Computed values

| formula | space group | case | method | remark | result |
|---|---|---|---|---|---|
| alpha-GaN | - | substitutional Ge on the N site (GeN), total magnetization (μB): 1 for q = +4, 2 for q = +3, metastable minimum for q = +4 | HISS | it has rearranged away from the named sites; one charge is never the lowest (negative U); the same atoms are lower as another defect; the spin is unsure; this method missed its lab check | (+3/+4) charge transition level above the VBM 0.61 eV; (+3/+4) charge transition level below the CBM 3.45 eV |
| otherwise H-terminated Si(110) | - | band of the Si-H stretch of SiH bonded to three Si (2 modes per cell) at the reacting site before the step SiH2Cl2(g) → SiH2Cl* + Cl* (at two bonded surface atoms (bare Ge and bare Ge)), supercell cross-section 1.3 nm² | rev-vdW-DF2 | not checked against measurements | integrated IR absorption intensity per cell, polarised along the surface normal 25 km/mol |
| Ag2SrSi2 | I4/mmm, No. 139 | after r2SCAN structural relaxation | PBEsol + Boltzmann transport with a constant mean free path | the same calculation in r2SCAN missed its lab check | 295 K Hall concentration (unsigned, from the mean Hall coefficient) 12.4 ×10²² cm⁻³; Hall mobility at 295 K normalized to a 1 nm mean free path 0.327 cm²/Vs |
| anatase TiO2 with 1 Sc for Ti and 1 Sb for Ti in 8 formula units | - | lowest arrangement found, stress-free, space group Cm, the ideal anatase cell's axes a ≤ b, single domain at 0 K and fixed strain | DFT-PBEsol | the same calculation in r2SCAN+rVV10 missed its lab check; the cell is polar, so this may be a frozen ferroelectric's response | secant permittivity along a between ±1 MV/cm 82.9; a-axis polarisation induced by a field of 1 MV/cm 7.25 μC cm⁻²; energy-storage density W at E = 1 MV/cm (E ∥ a) 2.37 J/cm³ |
| amorphous In-Ga-Zn oxide (In:Ga:Zn = 5:1:3) | - | 8 Ga atoms, defect-free, quenched sample 1 | LAK on r2SCAN geometries | such values missed their lab check; a learned potential made the glass | average absolute nuclear quadrupole coupling constant C_Q of ⁷¹Ga across all sites 16.8 MHz |
| gaseous [VPh4]2 | - | - | r2SCAN-D4//PBE0-D3(BJ) | a ground state's spin is unsure | energy of the broken-symmetry singlet relative to the triplet 0.1 kJ mol⁻¹ |
| cubic BAs | F-43m | Ni on B's site, charge -1, 2 unpaired electrons, no free-carrier scattering | r2SCAN + T-matrix and Boltzmann transport | this method missed its lab check on dopants that give free carriers; leaves out scattering by the defect's spin or reorientation | critical defect concentration for a 10% drop in κL at room temperature 4e+17 per cm³; critical defect concentration for a 50% drop in κL at room temperature 4.2e+18 per cm³ |
| reaction Si2H6* + F* → SiH3SiH2* + HF* on Si-terminated Mo3Si(110) | - | - | rev-vdW-DF2 | not checked against measurements; an adsorbate has partly split | energy of reaction with all species adsorbed separately 0.63 eV |
| F atom loss from gas-phase PtF6⁻ to give PtF5⁻ | - | - | ωB97M-V//ωB97X-D3(BJ) | not checked against measurements; far from the other functionals | ΔE_diss(0 K) 3.08 eV |
| isolated S⁰–S⁰ atom pair | - | lowest-energy electronic solution found, vs. two non-interacting atoms | scalar-relativistic CCSD(T) | not checked against measurements | interaction energy at a separation of 0.15 Å 9262.0 eV; interaction energy at a separation of 0.2 Å 5342.6 eV; interaction energy at a separation of 0.25 Å 3358.6 eV; interaction energy at a separation of 0.3 Å 2280.6 eV; interaction energy at a separation of 0.35 Å 1659.5 eV; interaction energy at a separation of 0.4 Å 1205.9 eV |
| subsurface H migration toward the Si-terminated (112) surface of tetragonal-phase WSi2 | - | the most weakly bound atom of an adsorbed layer of 9.7 H atoms/nm² (8 per cell), with the others left on the surface, from its most stable site up to 2.15 Å deep to that on the surface, no tunneling | rev-vdW-DF2 + harmonic transition-state theory | not checked against measurements | decimal logarithm of the rate constant k in reciprocal seconds at 200 °C 8.5; decimal logarithm of the rate constant k in reciprocal seconds at 300 °C 9.3; decimal logarithm of the rate constant k in reciprocal seconds at 400 °C 9.9 |
| amorphous 3:1:2 indium-gallium-zinc oxide | - | H atom (of a hydroxyl; nearest O at 0.967 and 2.27 Å; its O has Zn at 1.99 Å (which has 5 O), In at 2.21 Å (6 O), In at 2.45 Å (6 O)) at interstitial H (charge +1; as a hydroxyl; nearest metals Zn at 2.5 Å, Ga at 2.5 Å, In at 2.6 Å, In at 2.8 Å and In at 2.9 Å) | LAK on r2SCAN geometries | such values missed their lab check, which had only other elements; a learned potential made the glass | ²H C_Q 0.293 MHz; asymmetry parameter η of the electric field gradient tensor 0.03 |